Calculated properties

Calculations on Zr2CSb (R-3m) with DFT (r2SCAN) yield an occupied Sb 5p band center relative to the Fermi level of -3.27 eV.

With r²SCAN+rVV10, we obtain for GeI3Br4 (Amm2) an occupied Br 4p band center relative to the Fermi level of -3.34 eV.

With r²SCAN+rVV10, we obtain for La6GeP2Te3 (C2/m) an occupied Ge 4p band center relative to the Fermi level of -1.30 eV, a 3p orbital population per P atom (occupied states) of 3.8, an occupied P 3p band center relative to the Fermi level of -2.57 eV, a 5s orbital population per Te atom (occupied states) of 1.6, an occupied Te 5s band center relative to the Fermi level of -11.76 eV and a 5p orbital population per Te atom (occupied states) of 4.4.

Calculations on YSc2GaC (P4/mmm) with DFT (r2SCAN) yield an occupied Ga 4p band center relative to the Fermi level of -1.23 eV, a 2p orbital population per C atom (occupied states) of 3.5 and an occupied C 2p band center relative to the Fermi level of -2.29 eV.

With r²SCAN+rVV10, we obtain for AgSnTeSe (R-3m) an occupied Te 5s band center relative to the Fermi level of -11.06 eV, a 5p orbital population per Te atom (occupied states) of 4.2, an occupied Te 5p band center relative to the Fermi level of -2.52 eV, a 4p orbital population per Se atom (occupied states) of 4.7 and an occupied Se 4p band center relative to the Fermi level of -3.31 eV.

With DFT (r2SCAN), we obtain for InMo6S8 (R-3) an occupied S 3p band center relative to the Fermi level of -3.92 eV.

Calculations on La7AsS5 (Cmcm) with r²SCAN+rVV10 yield an occupied As 4p band center relative to the Fermi level of -2.81 eV, a 3p orbital population per S atom (occupied states) of 4.4 and an occupied S 3p band center relative to the Fermi level of -4.61 eV.

Calculations on ScHfPSe (R3m) with DFT (r2SCAN) yield an occupied Se 4p band center relative to the Fermi level of -4.83 eV.

Calculations on Sb3SeS3 (P-1) with r²SCAN+rVV10 yield an occupied S 3p band center relative to the Fermi level of -3.60 eV.

With r²SCAN+rVV10, we obtain for Sn4SbSe3 (I4/mmm) an occupied Sb 5p band center relative to the Fermi level of -3.27 eV, a 4p orbital population per Se atom (occupied states) of 4.5 and an occupied Se 4p band center relative to the Fermi level of -3.45 eV.

With DFT (r2SCAN), we obtain for La7Sn3C2 (Cmmm) an occupied Sn 5p band center relative to the Fermi level of -1.59 eV, a 2p orbital population per C atom (occupied states) of 3.1 and an occupied C 2p band center relative to the Fermi level of -1.93 eV.

Calculations on Y4GaC2S (P-6m2) with DFT (r2SCAN) yield an occupied C 2p band center relative to the Fermi level of -1.35 eV, a 3p orbital population per S atom (occupied states) of 4.7 and an occupied S 3p band center relative to the Fermi level of -3.69 eV.